DFT (PBEsol) predicts that tetragonal MgNa2SnS4 in I-4 (remark: doubtful: it relaxed to a cell whose proportions differ from the given one's by over 8%) has a bulk modulus of 25 GPa.
PET-OMat-S (machine-learned potential) predicts that cubic Au6MgAl in Fm-3m has a bulk modulus of 122 GPa.
PET-OMAD-S (machine-learned potential) predicts that trigonal NaLiBe2Sb2 in P-3m1 has a bulk modulus of 37 GPa.
Stillinger-Weber (force field) gives orthorhombic CdHg4SSe4 in Imm2 a bulk modulus of 55 GPa.
DFT (PBEsol) gives orthorhombic Ba2Mg2SiGe in Pmc21 a bulk modulus of 37 GPa.
PET-OMat-S+D3(BJ) (machine-learned potential) predicts that tetragonal ordered CaSe0.8Te0.2 in I4/m has a bulk modulus of 49 GPa.
HSE06 hybrid DFT predicts that CaZnRuSi2 in I-4m2 has a bulk modulus of 112 GPa.
DFT (PBEsol) predicts that PbSn4S5 in R-3m has a bulk modulus of 61 GPa.
PET-OMAD-S (machine-learned potential) gives tetragonal Mg3BN3 (magnesium boron nitride) in P4/mmm (at 10 GPa) a bulk modulus of 162 GPa.
HSE06 hybrid DFT gives orthorhombic Hf2ZrIn3 in Cmmm a bulk modulus of 104 GPa.
PET-OMat-S (machine-learned potential) predicts that Ti2Si3C5 in Imm2 has a bulk modulus of 180 GPa.
DFT (PBEsol) predicts that tetragonal Cs2KMoBrF5 in I4mm has a bulk modulus of 20 GPa.